DFT results

KO$_3$Cl phase I | PBEsol | Hill-averaged shear modulus G$_H$ 8.65 GPa | VRH-averaged elastic modulus E 22.11 GPa | ν$_{VRH}$ 0.278 | speed of sound (longitudinal, polycrystalline) 3.454 km/s | shear sound speed (polycrystalline) 1.915 km/s
ordered SnS$_{1.75}$Te$_{0.25}$ (space group Pm) | r2SCAN+D3(BJ) | d$_{avg}$ (Sn site to first-shell neighbours) 2.597 angstrom
Hf2CSn (space group R3m) | vdW-DF3-opt1 | DOS near E$_F$ (about ±0.2 eV) 0.364 states/eV per atom | mean Fermi velocity ⟨v$_F$⟩ 6.031 10⁵ m/s
Sn$_7$C (space group Pmm2), under uniaxial strain of +1.5% in the [001] direction | r2SCAN | DOS near E$_F$ (about ±0.2 eV) 0.157 states/eV per atom | strain energy 1.127 meV/atom | axial stress under uniaxial loading (tensile positive) 0.789 GPa